With DFT-HSE06, we obtain for carbon at an interstitial site in sapphire (Al2O3) (charge +1, spin 1/2, about C1 symmetry, nucleus: Al with 5 O at 1.80 to 2.06 Å and 1 C at 1.86 Å, 1.86 Å from the atom with the most spin) (remark: this charge is never the stable one; the isotropic part lacks core polarization) an aluminum-27 A-tensor principal value closest to zero of -17.3 MHz, an intermediate-magnitude principal component of A(²⁷Al) of -24.8 MHz and a ²⁷Al principal hyperfine constant Aii (largest in magnitude) of -27.3 MHz.

With DFT-HSE06, we obtain for interstitial nitrogen in AlN (charge +1, spin 1, about Cs symmetry, nucleus: Al with 4 N at 1.85 to 1.92 Å, 1.92 Å from the atom with the most spin) (remark: the isotropic part lacks core polarization) an aluminum-27 A-tensor principal value closest to zero of 15.1 MHz, an intermediate-magnitude principal component of A(²⁷Al) of 15.4 MHz and a ²⁷Al principal hyperfine constant Aii (largest in magnitude) of 28.2 MHz.